Calculated properties

compound	system	method	remark	base-10 logarithm of the per-site net rate in s⁻¹ at 150 °C, assuming no competing reactions	base-10 logarithm of the per-site net rate in s⁻¹ at 250 °C, assuming no competing reactions	base-10 logarithm of the per-site net rate in s⁻¹ at 350 °C, assuming no competing reactions	base-10 logarithm of the per-site net rate in s⁻¹ at 450 °C, assuming no competing reactions
clean C54-TiSi2(001) surface	reaction Si(nPr)(OMe)3 → Si(nPr)(OMe)2* + OMe* (Si(nPr)(OMe)3 = trimethoxy(propyl)silane), lateral cell area 1.57 nm², under 10 Pa of gas	transition-state theory on r2SCAN+rVV10	this method missed its lab check on sticking probabilities; a lower, reacted state exists; includes a rearrangement of the surface; other bonds change too; the product can fall back, so it assumes a further step that takes 1 s; the slab has a lower form	0.0	0.2	0.2	-1.4